According to DD-r2SCANH, calciborite (CaB₂O₄) (space group Pccn) has an Eg^dir − Eg (DD-r2SCANH) of 0.00 eV.
At the DD-r2SCANH level, AlPO4 (space group Cc) shows an Eg^dir − Eg (DD-r2SCANH) of 0.32 eV.
According to DD-r2SCANH, Al3VO7 (space group R3m) has an Eg^dir − Eg (DD-r2SCANH) of 0.04 eV.
According to DD-r2SCANH, PON (space group C2) has an Eg^dir − Eg (DD-r2SCANH) of 0.17 eV.
According to DD-r2SCANH with spin-orbit coupling, GeS2 (space group I-4) has an Eg^dir − Eg (DD-r2SCANH) of 0.00 eV.
According to DD-r2SCANH with spin-orbit coupling, Bi₂O₃ (space group P3̄m1) has an Eg^dir − Eg (DD-r2SCANH) of 0.49 eV.
According to DD-r2SCANH with spin-orbit coupling, SrZrO₃ (space group C2/c) has an Eg^dir − Eg (DD-r2SCANH) of 0.00 eV.
At the DD-r2SCANH level, AlN (space group Pa3̄) shows an Eg^dir − Eg (DD-r2SCANH) of 0.00 eV.
At the DD-r2SCANH with spin-orbit coupling level, ScSbO₄ (space group P2/c) shows an Eg^dir − Eg (DD-r2SCANH) of 0.04 eV.
At the DD-r2SCANH level, MgAl₂O₄ (space group I4̄) shows an Eg^dir − Eg (DD-r2SCANH) of 0.31 eV.
According to DD-r2SCANH, sinhalite (MgAlBO₄) has an Eg^dir − Eg (DD-r2SCANH) of 0.07 eV.
According to DD-r2SCANH with spin-orbit coupling, LaMgGaTe₄ (space group I222) has an Eg^dir − Eg (DD-r2SCANH) of 0.33 eV.
According to DD-r2SCANH, BeSiO₃ (space group R3̄c) has an Eg^dir − Eg (DD-r2SCANH) of 0.00 eV.
At the DD-r2SCANH with spin-orbit coupling level, LuB₃O₆ (space group Pca2₁) shows an Eg^dir − Eg (DD-r2SCANH) of 0.13 eV.
According to DD-r2SCANH with spin-orbit coupling, Sr₂Be₃Sc₂B₂O₁₁ (space group I4̄m2) has an Eg^dir − Eg (DD-r2SCANH) of 0.11 eV.
According to DD-r2SCANH with spin-orbit coupling, Ag₄O(SeO₄) (space group I4̄) has an Eg^dir − Eg (DD-r2SCANH) of 0.00 eV.
According to DD-r2SCANH with spin-orbit coupling, CdBr2Cl3 (space group P-1) has an Eg^dir − Eg (DD-r2SCANH) of 0.00 eV.
At the DD-r2SCANH with spin-orbit coupling level, LaMgInTe4 (space group I-4) shows an Eg^dir − Eg (DD-r2SCANH) of 0.04 eV.
According to DD-r2SCANH, Ca4P2O (space group I4/mmm) has an Eg^dir − Eg (DD-r2SCANH) of 0.25 eV.
According to DD-r2SCANH, hollandite TiO2 (space group I4/m) has an Eg^dir − Eg (DD-r2SCANH) of 0.03 eV.
According to DD-r2SCANH with spin-orbit coupling, BaHf(BO₃)₂ (space group R3̄c) has an Eg^dir − Eg (DD-r2SCANH) of 0.00 eV.
According to DD-r2SCANH with spin-orbit coupling, ScAsO₄ (space group P2/c) has an Eg^dir − Eg (DD-r2SCANH) of 0.47 eV.
At the DD-r2SCANH level, Rh2O3(II)-type Al₂O₃ shows an Eg^dir − Eg (DD-r2SCANH) of 0.00 eV.
According to DD-r2SCANH with spin-orbit coupling, GaAlTeS (space group P6₃mc) has an Eg^dir − Eg (DD-r2SCANH) of 0.40 eV.